Q: What does hybrid DFT (HSE06) give for monoclinic NiFe$_2$(PO$_4$)$_2$ (space group P2$_1$/c, No. 14)?
A: The high-frequency dielectric constant is 3.06, the refractive index is 1.75, the double refraction is 0.081, the reflectivity below the band gap is 0.074 and the electronic polarizability is 14.4 Å³ per formula unit.

Q: What does HSE06 + spin-orbit coupling give for electrons in ThB2O5 (space group C2/c)?
A: The maximum power factor per unit relaxation time (PF/τ) at 300 K is 2.2 ×10¹⁰ W/(m K² s), the maximum power factor per unit relaxation time (PF/τ) at 600 K is 3.8 ×10¹⁰ W/(m K² s) and the maximum power factor per unit relaxation time (PF/τ) at 900 K is 4.5 ×10¹⁰ W/(m K² s).

Task: estimate the r2SCAN + spin-orbit coupling result for MgCdTeSe (space group R3m).
Answer: intrinsic conductivity normalised by the relaxation time τ at 900 K 0.0013 ×10¹⁸ per Ω m s

Q: What does DFT (r2SCAN) give for BaSiTeO6 (space group P312)?
A: The heat capacity per unit mass at constant volume and 298 K is 0.400 J g⁻¹ K⁻¹.

Q: What does r2SCAN and HSE06 give for monoclinic BaCu$_2$(TeO$_3$)$_2$Cl$_2$ (space group P2$_1$, No. 4)?
A: The wavenumber ν̃ of the most intense IR line is 619 cm^-1, the intensity of the strongest infrared line is 1165 km/mol, the total integrated IR intensity is 6306 km/mol and the frequency of the highest polar LO mode is 750 cm^-1.

Q: What does r2SCAN + spin-orbit coupling give for n-type conduction in monoclinic AgSnVO$_5$ (space group C2/c, No. 15)?
A: The Seebeck coefficient at 900 K and a carrier concentration of 1e+18 cm⁻³ is -669 μV K⁻¹, the Seebeck coefficient at 900 K and a carrier concentration of 1e+19 cm⁻³ is -471 μV K⁻¹, the Seebeck coefficient at 900 K and a carrier concentration of 1e+20 cm⁻³ is -276 μV K⁻¹ and the Seebeck coefficient at 900 K and a carrier concentration of 1e+21 cm⁻³ is -100 μV K⁻¹.

Task: estimate the DFT (r2SCAN) result for cubic Ba$_2$TiSnO$_6$ (space group Fm-3m, No. 225).
Answer: theoretical lowest direct bandgap including spin-orbit interaction 3.46 eV

Task: estimate the HSE06 + spin-orbit coupling result for monoclinic Ba$_4$Au$_2$AsP (space group P2/m, No. 10).
Answer: carrier concentration n = p in the undoped material at 600 K 2.2e+16 cm^-3 and carrier concentration n = p in the undoped material at 900 K 1e+18 cm^-3

Q: What does DFT (r2SCAN) give for orthorhombic Ba(NO$_3$)Cl (space group Pnma, No. 62)?
A: The frequency of the highest polar LO mode is 1467 cm^-1.

Q: What does DFT (r2SCAN) give for monoclinic Ag$_2$Mn$_3$S$_6$ (space group C2/m, No. 12) (temperature: 300 K)?
A: The median speed of the phonons responsible for heat conduction along the hardest heat-flow direction is 0.96 km/s and the median lifetime of the phonons responsible for heat conduction along the hardest heat-flow direction is 0.97 ps.

Task: estimate the DFT (r2SCAN) result for cubic NiCo$_5$S$_8$ (space group F-43m, No. 216) (temperature: 300 K).
Answer: frequency at which the normalised accumulated lattice thermal conductivity reaches 50% 76 cm^-1 and frequency at which the normalised accumulated lattice thermal conductivity reaches 90% 176 cm^-1

Task: estimate the DFT (r2SCAN) result for rhombohedral MgZnTi$_2$O$_6$ (space group R3, No. 146).
Answer: magnesium phonon band centre 314 cm^-1, zinc phonon band centre 166 cm^-1, titanium phonon band centre 327 cm^-1 and oxygen phonon band centre 448 cm^-1